In2GaAl2P5 in Cm was studied in PBE+D3(BJ) (remark: doubtful: it includes the strain energy of another functional's geometry), where its ΔE<sub>mix</sub> vs. Cm Ga<sub>3</sub>Al<sub>2</sub>P<sub>5</sub> and Cm In<sub>3</sub>Al<sub>2</sub>P<sub>5</sub> equals 10.76 meV atom⁻¹.